Computed values

When silicon-doped P6₃mc InN with 1.39% substitution on the indium sublattice (4.5×10²⁰ dopant atoms/cm³) (neutral dopants in a periodic supercell, undoped r2SCAN lattice parameters, without SOC) is calculated with LAK on r2SCAN geometries (remark: not checked against measurements), the shift of the valence band maximum on doping, referenced to the host atomic cores is -0.022 eV, the spectral weight P$_{Km}$(k) of the valence band edge state is 96 %, the VBM weight on Si is 0.1 %, the energy shift of the bottom of the conduction band on doping, with the cores of the host atoms lined up is -0.027 eV, the retained spectral weight at the conduction band minimum (CBM) is 99 % and the CBM weight on Si is 0.4 %. We ran LAK on r2SCAN geometries on an O atom (bonded to 3 In and 1 Ga at 1.87 to 2.45 Å) in amorphous In-Ga mixed oxide with a molar In-to-Ga ratio of 1:1 (pristine, quenched model 5) (remark: such values missed their lab check; a learned potential made the glass) and found that its ¹⁷O C_Q is 2.48 MHz.